First-principles data

## C₁₄H₁₇IO₃ (No. 2)
r2SCAN+rVV10 results
n(C 2p) per atom summed over filled states: 2.8
C 2p-band center vs. VBM (occupied states): -4.70 eV
n(H 1s) per atom summed over filled states: 0.7
H 1s-band center vs. VBM (occupied states): -4.98 eV
n(O 2p) per atom summed over filled states: 4.3
O 2p-band center vs. VBM (occupied states): -4.22 eV

## Pd12Al3Sb (P4/mmm)
r2SCAN results
n(Pd 4d) per atom summed over filled states: 9.3
occupied Pd 4d band centre relative to EF: -2.85 eV
n(Al 3p) per atom summed over filled states: 1.9
occupied Al 3p band centre relative to EF: -3.90 eV
n(Sb 5s) per atom summed over filled states: 1.6
occupied Sb 5s band centre relative to EF: -9.76 eV

## KRhNp2S4 (Cmcm)
r2SCAN results
n(K 3p) per atom summed over filled states: 6.0
occupied K 3p band centre relative to EF: -14.41 eV
n(Rh 4d) per atom summed over filled states: 8.1
occupied Rh 4d band centre relative to EF: -2.40 eV
n(Np 6d) per atom summed over filled states: 2.2
n(Np 5f) per atom summed over filled states: 4.1

## Er₃Cu₄Sn₄ (No. 12)
r2SCAN results
n(Sn 5p) per atom summed over filled states: 3.2
occupied Sn 5p band centre relative to EF: -2.88 eV

## Ba₈Rh₃Au₂ (No. 12)
r2SCAN results
n(Ba 5p) per atom summed over filled states: 6.0
occupied Ba 5p band centre relative to EF: -13.84 eV
n(Rh 4d) per atom summed over filled states: 9.1
occupied Rh 4d band centre relative to EF: -1.48 eV
n(Au 5d) per atom summed over filled states: 9.9
occupied Au 5d band centre relative to EF: -4.51 eV

## ScIn₇ (No. 225)
r2SCAN results
n(Sc 3d) per atom summed over filled states: 1.8
occupied Sc 3d band centre relative to EF: -1.61 eV
n(In 5s) per atom summed over filled states: 1.2
occupied In 5s band centre relative to EF: -4.85 eV
n(In 5p) per atom summed over filled states: 1.9
occupied In 5p band centre relative to EF: -3.59 eV

## CeRhGe (Pnma)
r2SCAN results
n(Ge 4s) per atom summed over filled states: 1.3
occupied Ge 4s band centre relative to EF: -8.85 eV
n(Ge 4p) per atom summed over filled states: 2.7
occupied Ge 4p band centre relative to EF: -2.84 eV

## YAg₂Cl₅ (No. 15)
r2SCAN+rVV10 results
n(Ag 4d) per atom summed over filled states: 9.9
Ag 4d-band center vs. VBM (occupied states): -1.82 eV
n(Y 4d) per atom summed over filled states: 1.6
n(Cl 3p) per atom summed over filled states: 5.5
Cl 3p-band center vs. VBM (occupied states): -2.97 eV

## MgGa₂TeS₆ (No. 15)
r2SCAN results
n(S 3p) per atom summed over filled states: 4.7
S 3p-band center vs. VBM (occupied states): -2.42 eV

## Sc₂Pd₉Bi (No. 123)
r2SCAN results
n(Sc 3d) per atom summed over filled states: 1.7
occupied Sc 3d band centre relative to EF: -2.68 eV
n(Pd 4d) per atom summed over filled states: 9.3
occupied Pd 4d band centre relative to EF: -2.80 eV
n(Bi 6s) per atom summed over filled states: 1.7
occupied Bi 6s band centre relative to EF: -11.34 eV

## La₂PtZn₅ (No. 63)
r2SCAN results
n(La 5d) per atom summed over filled states: 2.7
occupied La 5d band centre relative to EF: -2.26 eV
n(La 4f) per atom summed over filled states: 0.2
occupied La 4f band centre relative to EF: -1.64 eV
n(Pt 5d) per atom summed over filled states: 9.1
occupied Pt 5d band centre relative to EF: -3.16 eV

## NiPt3Sn (Pnma)
r2SCAN results
n(Ni 3d) per atom summed over filled states: 8.7
occupied Ni 3d band centre relative to EF: -2.08 eV
n(Pt 5d) per atom summed over filled states: 9.1
occupied Pt 5d band centre relative to EF: -3.58 eV
n(Sn 5s) per atom summed over filled states: 1.4
occupied Sn 5s band centre relative to EF: -8.58 eV

## C₇H₆ClN₅ (No. 14)
r2SCAN+rVV10 results
n(Cl 3p) per atom summed over filled states: 5.0
Cl 3p-band center vs. VBM (occupied states): -3.17 eV

## LiMn₂O₂(PO₄)₂ (No. 1)
r2SCAN+U results
n(Mn 3d) per atom summed over filled states: 4.7
Mn 3d-band center vs. VBM (occupied states): -4.19 eV
n(P 3p) per atom summed over filled states: 1.0
P 3p-band center vs. VBM (occupied states): -5.42 eV
n(O 2p) per atom summed over filled states: 4.9
O 2p-band center vs. VBM (occupied states): -3.06 eV

## Ga₄SnTe₇ (No. 7)
r2SCAN+rVV10 results
n(Ga 4s) per atom summed over filled states: 1.2
Ga 4s-band center vs. VBM (occupied states): -6.89 eV
n(Ga 4p) per atom summed over filled states: 1.9
n(Sn 5s) per atom summed over filled states: 1.9
Sn 5s-band center vs. VBM (occupied states): -5.70 eV
n(Sn 5p) per atom summed over filled states: 1.9

## HI₈ (No. 2)
r2SCAN+rVV10 results
n(H 1s) per atom summed over filled states: 0.7
occupied H 1s band centre relative to EF: -5.84 eV
n(I 5p) per atom summed over filled states: 5.0
occupied I 5p band centre relative to EF: -2.26 eV

## Zr₂NiRuSb₂ (No. 122)
r2SCAN results
n(Zr 4d) per atom summed over filled states: 3.1
Zr 4d-band center vs. VBM (occupied states): -2.12 eV
n(Ni 3d) per atom summed over filled states: 8.9
Ni 3d-band center vs. VBM (occupied states): -2.19 eV
n(Ru 4d) per atom summed over filled states: 7.6
Ru 4d-band center vs. VBM (occupied states): -2.00 eV

## Tl₄CaCdO₈ (No. 160)
r2SCAN results
n(Tl 6s) per atom summed over filled states: 0.8
occupied Tl 6s band centre relative to EF: -5.00 eV
n(Tl 6p) per atom summed over filled states: 0.7
occupied Tl 6p band centre relative to EF: -2.66 eV
n(Cd 4d) per atom summed over filled states: 9.9
occupied Cd 4d band centre relative to EF: -6.07 eV

## Sc₂FeRh (No. 123)
r2SCAN results
n(Sc 3d) per atom summed over filled states: 1.9
occupied Sc 3d band centre relative to EF: -2.01 eV
n(Fe 3d) per atom summed over filled states: 6.8
occupied Fe 3d band centre relative to EF: -2.33 eV
n(Rh 4d) per atom summed over filled states: 8.4
occupied Rh 4d band centre relative to EF: -2.77 eV

## Cs2PbI3Cl (Immm)
r2SCAN+rVV10 results
n(Cs 5p) per atom summed over filled states: 6.0
Cs 5p-band center vs. VBM (occupied states): -7.96 eV
n(Pb 6s) per atom summed over filled states: 2.0
Pb 6s-band center vs. VBM (occupied states): -6.90 eV
n(Pb 6p) per atom summed over filled states: 1.5
n(I 5p) per atom summed over filled states: 5.5

## Pt₂Zn₃In₂ (No. 194)
r2SCAN results
n(Pt 5d) per atom summed over filled states: 9.2
occupied Pt 5d band centre relative to EF: -3.60 eV
n(Zn 3d) per atom summed over filled states: 10
occupied Zn 3d band centre relative to EF: -7.53 eV
n(In 5s) per atom summed over filled states: 1.3
occupied In 5s band centre relative to EF: -5.83 eV

## MgCdSe₂ (No. 115)
r2SCAN+rVV10 results
n(Cd 4d) per atom summed over filled states: 10
Cd 4d-band center vs. VBM (occupied states): -7.50 eV
n(Se 4p) per atom summed over filled states: 5.3
Se 4p-band center vs. VBM (occupied states): -1.69 eV

## Na₃PuCl₈ (No. 3)
r2SCAN+U results
n(Pu 6d) per atom summed over filled states: 2.2
n(Pu 5f) per atom summed over filled states: 4.8
Pu 5f-band center vs. VBM (occupied states): -1.42 eV
n(Cl 3p) per atom summed over filled states: 5.4
Cl 3p-band center vs. VBM (occupied states): -1.24 eV

## Pb2EuI6 (R-3m)
r2SCAN+rVV10 results
n(I 5p) per atom summed over filled states: 5.3
I 5p-band center vs. VBM (occupied states): -3.72 eV